First-principles data

Crystal	Theory	Remark	Mass density ρm [g/cm^3]	Elastic modulus [GPa]	Average number of nearest neighbors per cation	Average bond length [angstrom]	Formation energy E_f [eV per atom]
ZrO2-Ta2O5-HfO2 glass (22 mol% HfO2 and 15.6 mol% Ta2O5, balance ZrO2)	r2SCAN+rVV10	a learned potential made the glass	7.055	133	6.44	2.096	-3.50